Calculated properties

- gaseous Ni(iPr-dad)2, iPr-dad: 1,4-diisopropyl-1,4-diazabutadiene: PBE0-D3(BJ) energy of the broken-symmetry triplet relative to the broken-symmetry singlet 22.8 kJ/mol